Within r²SCAN, BaPd2Pb2 (space group C2/m, no. 12) is found to have a ΔH_f of -0.61 eV atom⁻¹. cubic antiperovskite Ca3AuN was studied in r²SCAN+rVV10, where its calculated density equals 5.02 g/cm³, its energy relative to competing phases equals 29 meV per atom, its E_coh equals 3.90 eV atom⁻¹ and its DOS at E_F equals 0.48 per eV per atom. InTaS2 (space group P-6m2) was studied in r²SCAN+rVV10, where its ΔH_f equals -0.98 eV atom⁻¹. Within GGA-PBE, Si3B2N6 (space group P31m) is found to have a ΔH_f of -0.84 eV atom⁻¹. Within r²SCAN, Cu2NiO3 (space group P-1) is found to have a calculated density of 6.72 g/cm³ and an E_coh of 4.35 eV atom⁻¹. Within r²SCAN, NaWN2 (space group I-42d) (no spin) is found to have a cell volume per atom of 15.3 A^3/atom. FeNiPt2 (space group P4/mmm, no. 123) was studied in r²SCAN, where its largest local moment equals 3.48 Bohr magnetons, its μ_0M_s equals 1.11 T and its absolute DOS spin polarization at E_F equals 52 %. Within r²SCAN+rVV10, BaAgF6 (space group P-1, no. 2) is found to have an energy cost of F2 loss of 1.16 eV per molecule and a weight fraction released as F2 in the first step of 5.3 %. NaIn2AlF6 (space group Fm-3m, no. 225) was studied in GGA-PBE, where its cell volume per atom equals 15.1 A^3/atom. LiAgF4 (space group C2/m) (gap: HSE06, wavelength: 589, thickness: 500) was studied in an independent-particle absorption spectrum (r²SCAN, shifted to HSE06's gap), where its Abbe number V_d equals 14.3. LiSr3Fe2N3 (space group Cccm, no. 66) was studied in r²SCAN, where its magnetic moment equals 0.00 Bohr magnetons per atom. scheelite-type LiHoF4 was studied in HSE, where its cell volume per atom equals 11.8 A^3/atom. Y2Te3 (space group Pnma, no. 62) was studied in r²SCAN+rVV10, where its magnetic moment equals 0.00 Bohr magnetons per atom. Within r²SCAN+rVV10, TlAlTi2O6 (space group Cmcm) is found to have a calculated density of 5.29 g/cm³, an energy relative to competing phases of 23 meV per atom and an E_coh of 6.28 eV atom⁻¹. Within HSE, Rb3Nb2AsSe11 (space group Cc) is found to have a computed energy band gap of 1.95 eV. CuSnVS4 (space group Imma, no. 74) was studied in r²SCAN, where its magnetic moment equals 0.00 Bohr magnetons per atom.